HSE gives Mg₂Al in P2₁/m, no. 11 a computed Eg of 0.00 eV.

GGA-PBEsol gives SrAg₃Al₂ in P6/mmm, no. 191 (-3% uniaxial strain along [0001]) a DOS near EF (about ±0.2 eV) of 0.496 states/eV per atom and a uniaxial stress (tension positive) of -1.604 GPa.

MACE-MPA-0 (machine-learned potential) predicts that rock-salt gallium(III) phosphide has an isotropic aggregate VP of 5.771 km/s, a shear sound speed (polycrystalline) of 3.341 km/s and a Debye characteristic temperature from elastic data of 430.8 K. As measured, GaP (F-43m) has a longitudinal speed of sound of 6.32 km/s (298 K), a transverse speed of sound of 3.75 km/s and a Debye temperature of 446 K (300 K).

GGA-PBEsol predicts that FeAuAs4 in P2/m has an E_form of -0.15 eV atom⁻¹.